Simulation summary

Formula, Case, Theory, Remark, Result
c-boron phosphide, "molybdenum substitutional on boron (Mo_B), charge state -1", DFT-HSE06, "from a small supercell, whose images affect the defect strongly", on-site force constant of Mo (in any direction) 29.6 eV/Å²
non-crystalline Si₃N₄ with 4.3 surface NH₂ and 4.3 surface NH per square nanometer, "reaction N-H* + Hf(OiPr)4 → N-Hf(OiPr)3* + iPrOH (Hf(OiPr)4 = tetraisopropoxohafnium) at a full inhibitor layer of acetic acid (bound by AcOH + NH2* → C2H3O2* + NH3; 4.3 per nm²), 1.16 nm² surface unit cell, gas-phase pressure of 10 Pa", transition-state theory on HSE06-D3(BJ)//r2SCAN+rVV10, not checked against measurements; its edge-sharing tetrahedra may be unusually reactive; one patch of a glass that a learned potential made; the slab has a lower form; with estimated vibrations, log10 of the reverse rate constant in s⁻¹ (250 °C) 8.6; log10 of the reaction probability per collision (250 °C) -18.7